Calculated properties

r²SCAN run on NbAl10 [#227] finished: mean Bader charge (Nb) = -2.05 e, mean Bader charge (Al) = 0.21 e
r²SCAN run on Ni3PtAl4 [#123] finished: mean Bader charge (Ni) = -1.85 e, mean Bader charge (Pt) = -2.10 e, mean Bader charge (Al) = 1.91 e
r2SCAN+rVV10 run on TlPb2BrCl4 [#12] finished: mean Bader charge (Tl) = 0.74 e, mean Bader charge (Pb) = 1.33 e, mean Bader charge (Br) = -0.67 e, mean Bader charge (Cl) = -0.68 e
r²SCAN run on TiRuPtCu [#47] finished: mean Bader charge (Ti) = 1.54 e, mean Bader charge (Ru) = -0.48 e, mean Bader charge (Pt) = -1.09 e, mean Bader charge (Cu) = 0.03 e
r²SCAN run on Rb2PtF6 [#164] finished: mean Bader charge (Rb) = 0.93 e, mean Bader charge (Pt) = 2.00 e, mean Bader charge (F) = -0.64 e
r2SCAN+rVV10 run on CsTbCdTe3 [#63] finished: mean Bader charge (Cs) = 0.79 e, mean Bader charge (Tb) = 1.79 e, mean Bader charge (Cd) = 0.48 e, mean Bader charge (Te) = -1.02 e
r²SCAN run on Y3Ir6P5 [#59] finished: mean Bader charge (Y) = 1.78 e, mean Bader charge (Ir) = -0.62 e, mean Bader charge (P) = -0.33 e
r2SCAN+rVV10 run on C16H14O4 [#2] finished: mean Bader charge (C) = 0.19 e, mean Bader charge (H) = 0.13 e, mean Bader charge (O) = -1.20 e
r²SCAN run on Pd2CuZn6 [#191] finished: mean Bader charge (Pd) = -0.50 e, mean Bader charge (Cu) = -0.11 e, mean Bader charge (Zn) = 0.18 e
r2SCAN+rVV10 run on Rb2Hg3Cl8 [C2/m] finished: mean Bader charge (Rb) = 0.88 e, mean Bader charge (Hg) = 0.90 e, mean Bader charge (Cl) = -0.56 e
r²SCAN run on Ca5Si2As6 [#55] finished: mean Bader charge (Ca) = 1.43 e, mean Bader charge (Si) = 0.85 e, mean Bader charge (As) = -1.47 e
r2SCAN+rVV10 run on C6H6Cl3N3O2 [#14] finished: mean Bader charge (C) = 0.84 e, mean Bader charge (H) = 0.33 e, mean Bader charge (O) = -1.26 e, mean Bader charge (N) = -1.32 e, mean Bader charge (Cl) = -0.18 e
r²SCAN run on ScPO4 [#186] finished: mean Bader charge (Sc) = 2.17 e, mean Bader charge (P) = 3.93 e, mean Bader charge (O) = -1.52 e
r2SCAN+rVV10 run on KAgBiCl6 [#5] finished: mean Bader charge (K) = 0.87 e, mean Bader charge (Ag) = 0.87 e, mean Bader charge (Bi) = 1.76 e, mean Bader charge (Cl) = -0.58 e
r²SCAN run on Y2IrAgGa4 [#38] finished: mean Bader charge (Y) = 1.68 e, mean Bader charge (Ir) = -1.65 e, mean Bader charge (Ag) = -0.94 e, mean Bader charge (Ga) = -0.19 e
r²SCAN run on NiAuZn6 [#12] finished: mean Bader charge (Ni) = -0.25 e, mean Bader charge (Au) = -0.79 e, mean Bader charge (Zn) = 0.17 e